First-principles data

r²SCAN+rVV10 run on (013) Rb3CuO2F2 surface in Pmma (remark: perhaps lowered by a distortion) finished: surface formation energy = 0.23 J m⁻²
r²SCAN+rVV10 run on (10-10) Sb2As surface in P-3m1 finished: surface formation energy = 0.35 J m⁻²
DFT (r2SCAN) run on (10-1) Ga2Se3 surface in C2/m (remark: perhaps lowered by a distortion) finished: surface formation energy = 0.11 J m⁻²
r²SCAN+rVV10 run on (100) Ba4CuGaN4 surface in Cmmm finished: surface formation energy = 0.54 J m⁻²
r²SCAN+rVV10 run on (213) Cu2BeSnTe4 surface in I-4 (remark: may be polar) finished: surface formation energy = 0.56 J m⁻²
r²SCAN+rVV10 run on (10-11) Co2AlRh3Se2S6 surface in R-3m finished: surface formation energy = 1.32 J m⁻²
r²SCAN+rVV10 run on Cs4Cd2GeSiTe8 in Cc, (001) surface finished: surface formation energy = 0.21 J m⁻²
DFT (r2SCAN) run on (10-10) LiPd2Be15 surface in P3m1 finished: surface formation energy = 2.08 J m⁻²
r²SCAN+rVV10 run on (001) KZnGaAs2 surface in Pnma finished: surface formation energy = 0.58 J m⁻²
r²SCAN+rVV10 run on (131) LaSc2Te4 surface in Cmcm finished: surface formation energy = 0.62 J m⁻²
r²SCAN+U run on TiVO3 in R-3, (10-14) surface finished: surface formation energy = 1.38 J m⁻²
DFT (r2SCAN) run on (11-21) ZnBe5Te6 surface in P3m1 finished: surface formation energy = 0.48 J m⁻²